DFT results

Sr3Ge3Si in C2/m
functional: r2SCAN
heat of formation: -0.5 eV/atom

FrEuF3 in Pm-3m
functional: r2SCAN
heat of formation: -3.6 eV/atom

Al2CuPd8 in C2/m, monoclinic
functional: r2SCAN
heat of formation: -0.5 eV/atom

Ag2SbSc in P4/mmm, tetragonal
functional: r2SCAN
heat of formation: -0.4 eV/atom

AgCl4F in C2/c, monoclinic
functional: r2SCAN+rVV10
heat of formation: -0.4 eV/atom

F6InLiRb2 in Fm-3m, cubic
functional: r2SCAN
heat of formation: -3.0 eV/atom

TaNb2Zn in P4/mmm
functional: r2SCAN
heat of formation: 0.0 eV/atom

Ag3Ca2Mg in P-3m1, trigonal
functional: r2SCAN
heat of formation: -0.2 eV/atom